DFT results

Q: What does SevenNet-l3i5 (machine-learned potential) give for hexagonal Ti5In (space group P-62m, No. 189) ((0001)-plane biaxial strain: -1%) (remark: without LO-TO splitting)?
A: The top optical phonon is 191 cm-1.

Task: estimate the HSE06 result for monoclinic Li2CrOBr5 (space group Cm, No. 8).
Answer: largest spin moment on one atom 1.009 μB

Task: estimate the r²SCAN result for tetragonal V2Cr3 (space group I4/mmm, No. 139).
Answer: lattice constant a 2.878 Å, lattice constant c 14.47 Å, density 7.148 g/cm³, mean distance to the nearest neighbour 2.471 Å and mean distance from Cr to its 8 nearest neighbours 2.488 Å

Q: What does PBEsol+DMFT give for orthorhombic CrCo5 (space group Cmmm, No. 65)?
A: The calculated band gap is 0.00 eV.

Task: estimate the r²SCAN+rVV10 result for trigonal Al2C (space group P-3m1, No. 164) (using the Al2B cell parameters).
Answer: density of states within about 0.2 eV of the Fermi level 0.372 states/eV per atom

Q: What does HSE06 give for ZrPd2O6 (space group P-31m) (-1% uniaxial strain along [1-100])?
A: The calculated smallest direct gap is 2.775 eV.

Task: estimate the DD-r²SCANH result for orthorhombic ordered Sc0.625Ga0.375N (space group Immm, No. 71).
Answer: calculated smallest direct gap 1.802 eV

Q: What does PBEsol give for tetragonal Nb2W (space group I4/mmm, No. 139)?
A: The volume is 16.8 Å³/atom.